DFT results

## Co₂RuSi₂ (space group I4/mmm, no. 139), -1% biaxial strain in the (001) plane
PET-OMat-S (machine-learned potential) results
energy relative to the unstrained cell: 1.781 meV/atom
mean in-plane stress, positive in tension: -2.314 GPa

## La2CuSi (space group Fm-3m)
r²SCAN results
density: 6.115 g/cm³
mean distance to the nearest neighbour: 3.194 Å
lattice constant a: 7.376 Å
mean distance from the Cu site to its 8 nearest neighbours: 3.194 Å

## Be3Mg3S5Te (space group P3m1)
MACE-MPA-0 (machine-learned potential) results
remark: without LO-TO splitting
highest zone-center phonon frequency: 562 cm⁻¹

## Pt7Ni2 (space group P-31m), +1.6% biaxial strain in the (11-20) plane
GGA-PBEsol results
remark: without LO-TO splitting
highest zone-center phonon frequency: 199 cm⁻¹

## Pb₃SnS₄ (space group P4/mmm, no. 123)
HSE results
computed band gap: 0.4 eV

## Ca2Co2O5 (space group Ima2)
GGA-PBEsol results
remark: not the ground state
density of states within about 0.4 eV of the Fermi level: 0.640 states/eV per atom
spin polarisation near the Fermi level: -46.46 %
largest spin moment on one atom: 2.480 μB

## Ti₄C₃ (space group C2/m, no. 12)
HSE results
density of states within about 0.2 eV of the Fermi level: 0.274 states/eV per atom

## Ti₆Ru₂Zn₃Cd (space group I4mm, no. 107)
AM05 results
density of states within about 0.4 eV of the Fermi level: 0.703 states/eV per atom

## Au₂AgCuIn₂ (space group P4̄m2, no. 115)
r2SCAN+SOC results
volume: 21 Å³ per atom

## CsNa₂As (space group Fm3̄m, no. 225)
PET-OMAD-S (machine-learned potential) results
volume: 28 Å³ per atom

## Hf₃ZrO₈ (space group P2/m, no. 10)
SevenNet-0+D3(BJ) (machine-learned potential) results
bulk modulus: 198 GPa

## InGa2AlP4 (space group C2/m)
GGA-PBEsol results
lowest optical phonon at the zone centre (negative if imaginary): 67.25 cm⁻¹

## LaIr (space group Cmcm, no. 63)
vdW-DF-cx results
density of states within about 0.2 eV of the Fermi level: 0.282 states/eV per atom
mean Fermi velocity: 2.954 10⁵ m/s

## IrCoZnGa (space group F-43m)
MS-PBEl results
formation energy: -0.3 eV per atom

## CoNi3Ag2 (space group P2/m), on the lattice of CoNi3Cu2
r²SCAN results
remark: without LO-TO splitting
highest zone-center phonon frequency: 361 cm⁻¹

## GaAlNAs (space group P3m1), at 6 GPa
PET-OMat-S (machine-learned potential) results
volume: 16 Å³ per atom

## Ge₂N₂O (space group Cmc2₁, no. 36)
DD-RSH-CAM results
computed band gap: 5.8 eV

## NbRh₂Hg (space group I4/mmm, no. 139)
HSE12 results
remark: without LO-TO splitting
highest zone-center phonon frequency: 196 cm⁻¹

## ScSbF6 (space group C2/m), on the lattice of InSbF6
r²SCAN results
static dielectric constant: 18

## MnPt3Ga2 (space group P-3m1)
GGA-PBEsol results
remark: not the ground state
density of states within about 0.2 eV of the Fermi level: 0.445 states/eV per atom
spin polarisation near the Fermi level: -15.55 %
shear modulus (Hill average): 43.06 GPa
Young's modulus (Hill average): 120.1 GPa
elastic constant C11: 280.8 GPa
elastic constant C12: 188.0 GPa

## Al₃As₂Sb (space group I4̄m2, no. 119)
PBEsol on HSE06 bands with spin–orbit coupling results
hole mobility at 300 K (in the basal plane): 677.1 cm²/(V s)
hole mobility at 300 K (along c): 342.7 cm²/(V s)
hole mobility at 300 K (in the strained plane, on average): 677.1 cm²/(V s)
hole mobility at 300 K (normal to the strained plane): 342.7 cm²/(V s)

## SrPtTeO6 (space group P312), -3% biaxial strain in the (0001) plane
GGA-PBEsol results
lowest optical phonon at the zone centre (negative if imaginary): 123.0 cm⁻¹
mean electronic relative permittivity: 4.305
long-wavelength refractive index (mean over directions): 2.075
birefringence (extraordinary less ordinary index): -0.371

## YScIn₂N₄ (space group R3̄m, no. 166), +1.6% uniaxial strain along [0001], other dimensions held
HSE results
computed smallest direct gap: 2.940 eV

## LaOBr (space group P4/nmm, no. 129)
PBEsol+U results
lowest optical phonon at the zone centre (negative if imaginary): 93.09 cm⁻¹